DFT results

rev-vdW-DF2 run on 12H-CdI2 (space group P-3m1), 2D form, N = 2 layers finished: conduction band minimum below the vacuum level = 4.23 eV
r²SCAN+D3(BJ) run on Cs2SbOF5 (space group I4mm), (100) surface, 9.5 Å film finished: conduction band minimum below the vacuum level = 2.43 eV
BLYP run on barium tin oxide BaSnO3 (space group C2/c), (010) surface plane, t_film = 10.4 Å finished: conduction band minimum below the vacuum level = 1.91 eV; vs measured: BaSnO3 (Pm-3m): electron affinity 3.91 eV
PBEsol run on (101) Li6S2Se surface (space group I4/mmm), t_film = 4.0 Å finished: conduction band minimum below the vacuum level = 1.70 eV
r²SCAN+rVV10+SOC run on strontium tantalum fluoride SrTaF7 (space group P21/m), (010) surface plane, t_film = 10.8 Å finished: conduction band minimum below the vacuum level = 3.74 eV
HSE06 run on strontium titanium fluoride SrTiF6, (110)-cut slab, thickness ≈ 9 Å, indices referred to the ordered cell, H substituted for the outermost F finished: conduction band minimum below the vacuum level = 4.61 eV
r2SCAN run on (11-20) YAlCO surface (space group R-3m), t_film = 3.4 Å finished: conduction band minimum below the vacuum level = 1.96 eV
r2SCAN run on cesium silver sulfide CsAgS3 (space group C2/c), (110) surface plane, t_film = 10.3 Å (remark: doubtful: a label or description may not fit the structure that was computed) finished: conduction band minimum below the vacuum level = 3.07 eV
r2SCAN run on MgSnN2 (space group I-42d), (110) surface, 5.1 Å film finished: conduction band minimum below the vacuum level = 4.25 eV
r2SCAN run on (010) Hg3STe2 surface (space group Imm2), t_film = 13.4 Å finished: conduction band minimum below the vacuum level = 4.70 eV
HSE06 run on strontium calcium sulfide Sr4CaS5 (space group I4/mmm), (100) surface plane, t_film = 6.3 Å finished: conduction band minimum below the vacuum level = 2.15 eV
HSE06 run on sodium thallium chromium chloride NaTl2CrCl6 (space group P-3m1), (11-20) surface plane, t_film = 13.8 Å finished: conduction band minimum below the vacuum level = 3.88 eV
r2SCAN run on calcium magnesium oxide Ca2MgO3 (space group Immm), (001) surface plane, t_film = 4.9 Å finished: conduction band minimum below the vacuum level = 1.35 eV
HSEsol run on rubidium sodium selenide RbNaSe (space group P4/nmm), (100) surface plane, t_film = 9.6 Å finished: conduction band minimum below the vacuum level = 1.60 eV
r2SCAN run on AlTiTaO6 (space group P42nm), (100) surface, 4.6 Å film finished: conduction band minimum below the vacuum level = 4.62 eV
LDA run on rubidium cadmium zinc sulfide Rb2CdZn2S4 (space group C2/m), (010) surface plane, t_film = 7.7 Å finished: conduction band minimum below the vacuum level = 3.27 eV
PBEsol+D3 run on (110) NaBa2O6I surface (space group Fm-3m), t_film = 11.7 Å finished: conduction band minimum below the vacuum level = 2.92 eV
rVV10 run on AuCoF6 (space group P-1), sheet, 1 layer finished: conduction band minimum below the vacuum level = 7.62 eV
r²SCAN+D3(BJ) run on ScSiSe3 (space group R-3), 2D form, 1L finished: conduction band minimum below the vacuum level = 4.86 eV
HLE17 run on platinum palladium sulfide Pt3PdS8 (space group R-3m), 2D form, 1L finished: conduction band minimum below the vacuum level = 6.49 eV
r2SCAN run on (11-20) In2Ga2N3As surface (space group R3m), t_film = 5.3 Å finished: conduction band minimum below the vacuum level = 4.60 eV
PBEsol run on InSbSe3, neutral Se vacancy (next to 1 In and 2 Sb) in a sheet, 20-atom cell finished: conduction band minimum below the vacuum level = 4.81 eV
PBEsol run on barium yttrium oxide Ba3Y2O6 (space group I4/mmm), (101) surface plane, t_film = 4.3 Å finished: conduction band minimum below the vacuum level = 1.43 eV
PBEsol run on sodium carbide NaC (space group Immm), (010) surface plane, t_film = 13.5 Å finished: conduction band minimum below the vacuum level = 2.23 eV
HISS run on HNiOCl (space group P63mc), (11-20) surface, 8.3 Å film finished: conduction band minimum below the vacuum level = 3.25 eV
PBEsol run on (010) Si surface (space group P21/m), H-passivated thin film, t = 3.8 Å finished: conduction band minimum below the vacuum level = 2.72 eV
PBEsol run on (11-20) Cd3Zn2SeTe4 surface (space group R3m), t_film = 4.4 Å finished: conduction band minimum below the vacuum level = 3.39 eV
r2SCAN run on (001) RhGeTe surface (space group Pbca), t_film = 11.5 Å finished: conduction band minimum below the vacuum level = 4.82 eV
PBEsol run on barium tungsten oxide Ba3WO6 (space group C2/m), (010) surface plane, t_film = 12.1 Å finished: conduction band minimum below the vacuum level = 1.96 eV
HSE12s run on rubidium chromium chloride Rb2CrCl4 (space group I4/mmm), (100) surface plane, t_film = 9.9 Å (remark: doubtful) finished: conduction band minimum below the vacuum level = 2.47 eV
r2SCAN run on silver zinc fluoride Ag3Zn2F8 (space group C2/m), (110) surface plane, t_film = 11.1 Å finished: conduction band minimum below the vacuum level = 7.20 eV
TASK run on tin selenide SnSe5 (space group C2/m), 2D form, N = 4 layers finished: conduction band minimum below the vacuum level = 4.90 eV